DFT results

- lithium metaniobate (LiNbO₃) (#161), LiNbO3-type structure, in shear on (0001) along [2-1-10], other stresses relaxed: PBEsol (remark: the same calculation in r2SCAN missed its lab check) ideal shear strength (first maximum of the true stress) 6.94 GPa
- germanium (Ge) (#227), in shear on (001) along [100], other stresses relaxed: RPBE (remark: the same calculation in r2SCAN missed its lab check) ideal shear strength (first maximum of the true stress) 8.33 GPa
- lithium metatantalate (LiTaO₃) (#161), LiNbO3-type structure, in shear on (01-12) along [01-1-1], other stresses relaxed: r2SCAN (remark: this method missed its lab check) ideal shear strength (first maximum of the true stress) 10.9 GPa, ratio of ideal shear strength to shear modulus 0.125
- GaN (P63mc), ordered alloy with In on 1 of 2 Ga sites, wurtzite structure, neutral GaInN2 cell of symmetry P3m1, In fills whole (0001) planes, in shear on (10-10) along [-12-10], other stresses relaxed: HSE06 on r2SCAN geometries (remark: not checked against measurements; earlier instabilities weren't tested) τ_ideal (est. at r2SCAN γ_peak) 13.0 GPa
- nickel monoaluminide (NiAl) (#221), in shear on (123) along [-1-11], other stresses relaxed: r2SCAN (remark: this method missed its lab check) ideal shear strength (first maximum of the true stress) 8.51 GPa, ratio of ideal shear strength to shear modulus 0.156
- carbon (C) (#227), in shear on (001) along [100], other stresses relaxed: RPBE (remark: the same calculation in r2SCAN missed its lab check; in r2SCAN an instability sets in before the peak) ideal shear strength (first maximum of the true stress) 123.1 GPa
- molybdenum (Mo) (#229), in shear on (110) along [1-11], other stresses relaxed: RPBE (remark: the same calculation in r2SCAN missed its lab check) ideal shear strength (first maximum of the true stress) 15.0 GPa
- hafnium(IV) oxide (HfO₂) (#14), baddeleyite structure, axes a < b < c, β = 100°, in shear on (110) along [00-1], other stresses relaxed: RPBE (remark: the same calculation in r2SCAN missed its lab check) ideal shear strength (first maximum of the true stress) 4.83 GPa
- indium monophosphide (InP) (#216), under a constant hydrostatic tension of 2 GPa, in shear on (111) along [11-2], other stresses relaxed, stress and strain counted from the hydrostatic state: PBEsol (remark: not checked against measurements; another distortion may set in much earlier) ideal shear strength (first maximum of the true stress) 4.37 GPa, engineering shear strain γ at the ideal shear strength 35 %
- gallium monoarsenide (GaAs) (#216), in shear on (001) along [110], other stresses relaxed: r2SCAN (remark: this method missed its lab check) ideal shear strength (first maximum of the true stress) 11.6 GPa, ratio of ideal shear strength to shear modulus 0.195
- AlN (P63mc), ordered alloy with Sc on 1 of 2 Al sites, wurtzite structure, neutral AlScN2 cell of symmetry P3m1, Sc fills whole (0001) planes, in shear on (10-10) along [-12-10], other stresses relaxed: r2SCAN (remark: not checked against measurements; earlier instabilities weren't tested) ideal shear strength (first maximum of the true stress) 8.36 GPa, engineering shear strain γ at the ideal shear strength 16.5 %, Δτ_ideal/τ_ideal(pure host) -58.0 %
- TaN (P-6m2), WC-type structure, under a constant hydrostatic tension of 2 GPa, in shear on (0001) along [1-100], other stresses relaxed, stress and strain counted from the hydrostatic state: PBEsol (remark: not checked against measurements) ideal shear strength (first maximum of the true stress) 27.9 GPa, engineering shear strain γ at the ideal shear strength 15.2 %